Simulation summary

compound, space group, case, method, remark, result
BaLuAgSe3, Cmcm, -, DFT-r2SCAN, -, lowest Γ-point phonon frequency excluding acoustic modes (imaginary reported as negative) 44.23 cm^-1
3R-MoS2, R3m, at 2 GPa, r2SCAN+D3(BJ), -, lowest Γ-point phonon frequency excluding acoustic modes (imaginary reported as negative) 294.3 cm^-1
Ca2ScN3, Immm, -, rSCAN, -, E_form -0.99 eV per atom
TiHfSi2, Pmc21, -, PET-OMat-S (machine-learned potential), -, V/N 16.1 Å3/atom
HfTiNbIn, P4mm, -, DFT-HSE06, -, bulk elastic modulus 117 GPa
K2HfF4Cl2, C2/m, -, vdW-DF3-opt1, -, electron effective mass 3.19 m0
Y2VAsO8, I-4m2, -, r2SCAN+D3(BJ)-ATM, -, V/N 13.1 Å3/atom
Pt7Ni2, P-31m, "+2.4% (11-20) biaxial strain, out-of-plane dimension fixed", HSE12s, -, theoretical energy band gap 0.00 eV
Ge3Pb3C2, R3m, -, MACE-MPA-0 (machine-learned potential), -, Voigt–Reuss–Hill shear modulus 12.18 GPa; VRH-averaged elastic modulus E 33.25 GPa; elastic stiffness coefficient c11 72.23 GPa; elastic stiffness coefficient c12 36.44 GPa; elastic stiffness coefficient c13 23.81 GPa; elastic stiffness coefficient c33 60.17 GPa
dimagnesium tricarbide, C2/m, "biaxial ε∥ = +1.5%, (100) plane", DFT-r2SCAN, without LO-TO splitting, top zone-centre optical mode 1726 cm^-1
CuAgIn4, P4/mmm, -, WC, -, V/N 21.9 Å3/atom
MgTiGa2, P4/mmm, +0.8% uniaxial strain parallel to [001], DFT-PBEsol, -, lowest Γ-point phonon frequency excluding acoustic modes (imaginary reported as negative) 146.8 cm^-1